DFT results

SG4 gives a selenium-on-sulfur substitution (Se_S) (site 1 of 2) in IrKS2 (space group R3m, #160) (1/14 substitution) a substitutional energy of 0.3 eV.
r²SCAN gives a sulfur-on-oxygen substitution (S_O) (site 1 of 2) in Zn3K2O4 (space group C2/c, #15) (1/16 substitution) a substitutional energy of 1.2 eV.
r²SCAN+rVV10+SOC predicts that an aluminum-on-germanium substitution (Al_Ge) (site 1 of 2) in Ni2Ge (space group P-62m, #189) (1/9 substitution) has a substitutional energy of -0.3 eV.
MS1 gives a lead-on-lithium substitution (Pb_Li) in Ca2LiNTe (space group P4/mmm, #123) (1/6 substitution) (remark: doubtful: it includes the strain energy of another functional's geometry) a substitutional energy of 2.6 eV.
BEEF-vdW predicts that a beryllium-on-zinc substitution (Be_Zn) in kesterite SnZnCu2S4 (1/4 substitution) (remark: doubtful) has a substitutional energy of -0.2 eV.
r²SCAN+SOC predicts that a zirconium-on-niobium substitution (Zr_Nb) in Mo7Nb (space group R-3m, #166) (1/4 substitution) (remark: doubtful: it includes the strain energy of another functional's geometry) has a substitutional energy of 0.3 eV.
HSE gives P substituting for O (site 1 of 3) in NaPb2O6I (space group P21/c) (1 in 24) a substitutional energy of 4.8 eV.
HSE06+D3(BJ) gives Cl substituting for S in Hf3SSe3Te2 (space group P3m1) (1 in 4) a substitutional energy of 0.6 eV.
MACE-MPA-0 (machine-learned potential) gives a tin-on-bismuth substitution (Sn_Bi) in BiGaNi5 (space group P4/mmm, #123) (1/4 substitution) a substitutional energy of -0.6 eV.
DFT-LDA predicts that a zinc-on-tin substitution (Zn_Sn) in 4H-SnS2 (1/8 substitution) (remark: doubtful: it includes the strain energy of another functional's geometry) has a substitutional energy of 2.0 eV.
HSE gives a cadmium-on-indium substitution (Cd_In) (site 2 of 2) in Ga5In2P7 (space group Cm, #8) (1/4 substitution) (remark: doubtful: it includes the strain energy of another functional's geometry) a substitutional energy of 1.3 eV.
GGA-PBEsol gives a sulfur-on-fluorine substitution (S_F) (2-fold site) in CoYF5 (space group C2/c, #15) (1/20 substitution) a substitutional energy of 4.4 eV.
r²SCAN+SOC predicts that In substituting for Zn in MgCdZn2Te4 (space group Amm2) (1 in 8) (remark: doubtful: it includes the strain energy of another functional's geometry) has a substitutional energy of 1.1 eV.
HSE gives an antimony-on-bismuth substitution (Sb_Bi) (next to 6 Cu) in Bi2Sn4Cu5Au (space group P3m1, #156) (1/6 substitution) a substitutional energy of -0.2 eV.
GGA-PBEsol gives a vanadium-on-silicon substitution in AlB2-type YSi2 (1/24 substitution) (remark: doubtful) a substitutional energy of 0.4 eV.
PET-OMat-S (machine-learned potential) predicts that an iodine-on-selenium substitution (I_Se) in Cu5Se2O (space group P2_1/m, #11) (1/8 substitution) has a substitutional energy of 0.5 eV.